Computed values

bare Cu(111) slab, reaction HfCp(NMe2)3 → Hf(C5H5)(NMe2)2* + NMe2* (HfCp(NMe2)3 = (cyclopentadienyl)tris(dimethylamido)hafnium) at a full inhibitor layer of hexafluoroacetylacetone (enol) (bound by Hhfac → C5HO2F6* + ½ H2; 2.7 per nm²), less one molecule per cell,, 1.48 nm² cell
functional: r2SCAN+rVV10
remark: not checked against measurements; an unconfirmed saddle; the inhibitors move aside, over an unknown barrier
ΔE_TS (vs. separated reactants): 0.24 eV
E_a from the adsorbed state: 1.49 eV
transition-state energy difference between the inhibited and uninhibited surfaces (inhibited − uninhibited, each at its best site): 1.02 eV

Rh(111) (clean surface), N atom (in C6H18N3Sn; bonded to 2 C and Sn, and to Rh of the surface; one of 2 alike) of reacted Sn(NMe2)4 (split into C6H18N3Sn (on Rh) and C2H6N (on Rh)), coverage 1.01 per nm²
functional: r2SCAN+rVV10
remark: other products may be lower
minimum N–C bond length: 1.46 angstrom
length of the longest nitrogen–carbon bond: 1.47 angstrom
N–Sn bond length: 2.17 angstrom
adsorbate–surface N–Rh bond length: 2.15 angstrom
height along the surface normal, measured from the adsorbate-free slab's topmost heavy atom: 2.3 angstrom

gas-phase reaction SeMe(SMe) → SeMe + SMe
functional: a collision-limit estimate on PBE0-D3(BJ)
remark: not checked against measurements
log10 of the upper limit to the high-pressure-limit rate constant (s⁻¹) at 200 °C: -8.3
log10 of the upper limit to the high-pressure-limit rate constant (s⁻¹) at 300 °C: -3.8
log10 of the upper limit to the high-pressure-limit rate constant (s⁻¹) at 400 °C: -0.6

gaseous SnH(NMe2), name: (dimethylamido)hydridotin
functional: ωB97X-D3(BJ)
Sn(center)–H(ligand) distance: 1.773 angstrom
internuclear separation R(Sn–N): 2.009 angstrom
hydrogen–tin–nitrogen angle: 92 degrees

gas-phase reaction TiCl4(NCMe) → TiCl4 + MeCN, NCMe: acetonitrile
functional: PBE0-D3(BJ)
remark: not checked against measurements
BDE_298: 35.0 kJ mol⁻¹
entropy change of the reaction at 298 K and 1 bar: 136 J/(mol K)

cyclic surface species [CH(CH₂CH₃)CH₂CH₂CH₂CH₂] on the Al termination of RuAl(100)
functional: r2SCAN+rVV10//rev-vdW-DF2
remark: the same calculation in rev-vdW-DF2 missed its lab check
adsorption energy (negative values indicate binding): -0.57 eV
formation energy relative to CH₄(g) and H₂(g): 4.70 eV

PO* → O* + P* on Si-terminated NbSi₂(101̄2)
functional: harmonic transition-state theory on RPBE//rev-vdW-DF2
log10 of the rate constant of the forward reaction in s⁻¹ at 200 °C: 11.4
log10 of the rate constant of the forward reaction in s⁻¹ at 300 °C: 11.7
log10 of the rate constant of the forward reaction in s⁻¹ at 400 °C: 11.9

an isolated pair of neutral Ni and Rb atoms, lowest electronic state found, relative to the separate atoms
functional: scalar-relativistic LDA
remark: not checked against measurements
interatomic potential at 0.6 Å: 926.4 eV
interatomic potential at 0.7 Å: 532.0 eV
interatomic potential at 0.8 Å: 297.0 eV
interatomic potential at 0.9 Å: 171.5 eV
interatomic potential at 1 Å: 102.3 eV
interatomic potential at 1.1 Å: 62.19 eV

cyclo[CCHCH(O)CHCH]_ads → cyclo[CCCH(O)CHCH]_ads + H_ads at the iridium (211) surface
functional: rev-vdW-DF2
remark: this method missed its lab check
forward activation barrier from the adsorbed reactant: 0.69 eV

ZrBeSi in P6₃/mmc, No. 194, r2SCAN structure
functional: PBEsol
ballistic-limit conductance per cross-sectional area, current crossing the (0001) plane: 0.190 ×10¹⁵ S/m²
ballistic-limit conductance per cross-sectional area, current crossing the (101̄0) plane: 0.178 ×10¹⁵ S/m²
ballistic-limit conductance per cross-sectional area, current crossing the (112̄0) plane: 0.176 ×10¹⁵ S/m²
ballistic-limit conductance per cross-sectional area, current crossing the (101̄1) plane: 0.181 ×10¹⁵ S/m²

baddeleyite (ZrO₂), Cu_Zr
functional: r2SCAN with HSE06 band edges
remark: this method missed its lab check on levels
zero-phonon line energy E_ZPL for capture of an electron by the defect with charge -1: 3.31 eV
d_FC (electron capture, initial charge state -1): 0.95 eV
⟨ħω⟩ (e⁻ capture, initial q = -1): 51 meV
classical energy barrier to non-radiative electron capture by the defect in charge state -1: 1.46 eV
photoluminescence linewidth at room temperature for recombination of a conduction-band electron with the defect in charge state -1: 0.60 eV

antipolar orthorhombic (Pbca) ZrO₂ doped with 6.25 cat.% Y, charge-compensated by oxygen vacancies on 1.56% of the O sites, clamped to the polar phase's (111) plane at +1% biaxial strain, in its own lowest orientation, one quasi-random Zr30Y2O63 cell
functional: r2SCAN+rVV10
remark: not checked against measurements
relative energy (polar Pca2_1 film = 0): -6.8 meV per formula unit

pre-reaction adduct for gas-phase formation of CH₃CHSH and Si(OH)(OSiH₃)₃ from CH₃CH₂SH and Si(O)(OSiH₃)₃, doublet; second reactant: a molecular model of a non-bridging oxygen, which is an Si-O radical; surface modeled: silica
functional: PBE0-D3(BJ)//ωB97X-D3(BJ)
remark: not checked against measurements
ΔH_298 with respect to the isolated reactants: -76.6 kJ mol⁻¹

gas-phase dissociation Se(iPr)⁻ → Se⁻ + iPr
functional: ωB97M-V//ωB97X-D3(BJ)
remark: not checked against measurements
energy of dissociation at 0 K: 2.36 eV

bulk wurtzite Al0.67Sc0.33N, ordered alloy with zigzag chains of the rarer cation, stress-free
functional: r2SCAN+rVV10
remark: not checked against measurements
spontaneous polarization normal to (0001) (counted from the layered hexagonal structure): 106.3 μC/cm²

otherwise H-covered In0.25Ga0.75N(0001), reaction NH2* + H* → NH3(g) (recombinative desorption) at two neighbouring top atoms (Ga-NH2 and Ga-H), H on three top atoms in four, 1.11 nm² cell
functional: r2SCAN+rVV10
remark: one random arrangement of the alloy
transition-state Bader charge of the reacting H atom: 0.10 e
transition-state Bader charge of the reacting N atom: -1.20 e

gas-phase ion-pair formation e⁻ + Mo(NtBu)H2 → MoH2⁻ + NtBu⁺ (rearranged) + e⁻
functional: PBE0-D3(BJ)//ωB97X-D3(BJ)
remark: not checked against measurements
minimum energy thermochemically required for the reaction at 0 K: 9.20 eV

free-standing ML MoSi₂N₄ with Si incorporated on an interior N lattice site
functional: r2SCAN+rVV10
remark: the same atoms are lower as another defect; not checked against measurements
formation energy when neutral (from diamond-structure Si and N2 gas): 7.03 eV

alpha-quartz SiO2 in P3221, As on Si's site next to interstitial H, net spin 0 μB at charge 0 and 1 μB at charge -1
functional: HSE06
remark: it has rearranged away from the named sites; one charge is never the lowest (negative U); one vibration describes it poorly; from an extrapolated curve; such values missed their lab check
Huang–Rhys factor in charge state -1, starting from the geometry of charge state 0: 110

amorphous MoO3 with 4.1 OH per nm² (a model of molybdenum's native oxide), reaction O-H* + MoO2(acac)2 → O-MoO(OH)(acac)2* (MoO2(acac)2 = bis(acetylacetonato)dioxomolybdenum), 1.46 nm² cell, gas at 10 Pa
functional: transition-state theory on ωB97M-V//r2SCAN+rVV10
remark: r2SCAN+rVV10 missed its lab check on sticking probabilities; an upper limit; from a constrained structure, not a true saddle; one patch of a glass that a learned potential made; the product can fall back, so it assumes a further step that takes 1 s; with estimated vibrations
log10 of the net rate per site in s⁻¹ at 150 °C, ignoring competing reactions: -14.8
log10 of the net rate per site in s⁻¹ at 250 °C, ignoring competing reactions: -13.0
log10 of the net rate per site in s⁻¹ at 350 °C, ignoring competing reactions: -13.5
log10 of the net rate per site in s⁻¹ at 450 °C, ignoring competing reactions: -14.0

[La(OH)₃(H₂O)₅](aq), dodecahedral, singlet
functional: B3LYP-D4/C-PCM with 12 explicit outer waters
average La–O(hydroxide) bond length: 2.492 angstrom
average La–OH₂ bond length: 2.728 angstrom
average number of hydrogen bonds donated to outer-sphere water molecules: 9.5
mean H-bond count with outer waters (solute as acceptor): 7.5

solid Ti(hmds)2Cl2, molecular crystal, space group P212121, 4 formula units per primitive cell
functional: rev-vdW-DF2
dens.: 1.231 g/cm^3
smallest of the lattice parameters a, b and c: 12.163 angstrom
intermediate unit cell dimension: 13.291 angstrom
max(a, b, c): 14.671 angstrom

gaseous Si(CH2)(CH3)3
functional: ωB97M-V//ωB97X-D3(BJ)
spin multiplicity M of the ground electronic state: 2

HF₂⁻-induced splitting of the Si–Si linkage in Si(OH)₃-SiH₃ (a molecular model of silicon) in water with NH₄⁺ present, 3 further explicit waters, etchant at 1 mol/L, its parts already together, associative path
functional: ωB97M-V/SMD//B3LYP-D4
remark: this method missed its lab check; the change with temperature is unreliable
overall free-energy barrier ΔG‡ (80 °C, largest climb from the reactants or any earlier minimum): 84.5 kJ mol⁻¹
common logarithm of the transition-state theory (TST) rate per bond per second with 1 molar pre-associated etchant at 80 °C: 0.4